{"compound": "bare Ru(0001)", "system": "surface Ru atom (bonded to 9 Ru, and to F of the adsorbate; level with the adsorbate-free surface's top heavy atom; one of 9 alike) beside reacted SF6 (split into F3S (on Ru) and 3 × F (on Ru)), coverage 0.99 per nm²", "method": "r²SCAN ΔSCF on r²SCAN+rVV10 geometries", "remark": "its lab check passed, but had no case like this; other products may be lower", "core-level Ru 3d5/2 binding energy (from the Fermi level, calibrated to one measured line) [eV]": 279.74, "core-level Ru 3d5/2 binding-energy shift (relative to the substrate's own line) [eV]": -0.25, "initial-state part of the Ru 3d5/2 shift (relative to the substrate's own line) [eV]": -0.18, "final-state (screening) part of the Ru 3d5/2 shift (relative to the substrate's own line) [eV]": -0.07}